- YCoHfN3 in No. 12: r2SCAN (remark: the magnetic order is undecided) net spin moment 0.17 μB/atom
- Sc2O2(SeO3) in No. 2: r2SCAN+rVV10 net spin moment 0.00 μB/atom
- CaRu2O6 in No. 162: r2SCAN net spin moment 0.00 μB/atom
- CoGeNS2 in No. 14: r2SCAN+rVV10 net spin moment 0.00 μB/atom
- Ga2B3 in No. 2: r2SCAN net spin moment 0.00 μB/atom
- Ga2SiS5 in No. 20: r2SCAN+rVV10 net spin moment 0.00 μB/atom
- Sr2VO4F in No. 7: r2SCAN net spin moment 0.00 μB/atom
- CoHf2Se6 in No. 12: r2SCAN+rVV10 net spin moment 0.00 μB/atom
- CaHf(BO3)2 in No. 148: r2SCAN net spin moment 0.00 μB/atom
- Zr9C8Sb2 in P-6m2: r2SCAN net spin moment 0.00 μB/atom
- RuWO4N in No. 15: r2SCAN+rVV10 net spin moment 0.00 μB/atom
- Sn2SiO6 in No. 136: r2SCAN+rVV10 net spin moment 0.00 μB/atom
- MoCoPd3P5 in No. 129: r2SCAN+rVV10 net spin moment 0.00 μB/atom
- BaPd2Al2 in I4/mmm: r2SCAN net spin moment 0.00 μB/atom
- Ga4O3 in No. 166: r2SCAN net spin moment 0.00 μB/atom
- Ge2IrO6 in No. 31: r2SCAN net spin moment 0.00 μB/atom
- Sc7N in No. 166: r2SCAN (remark: the magnetic order is undecided) net spin moment 0.00 μB/atom
- Mg2CdBi2 in No. 115: r2SCAN net spin moment 0.00 μB/atom
- MnCrOF2 in No. 10: r2SCAN+U net spin moment 0.00 μB/atom
- HfVCrC in P4/nmm: r2SCAN net spin moment 0.00 μB/atom
- Li2Ru2BAs2 in No. 139: r2SCAN net spin moment 0.00 μB/atom
- MgWB4 in No. 191: r2SCAN net spin moment 0.00 μB/atom
- TlAuSe2 in No. 127: r2SCAN+rVV10 net spin moment 0.00 μB/atom
- ZnMnO2 in No. 29: r2SCAN+U net spin moment 0.00 μB/atom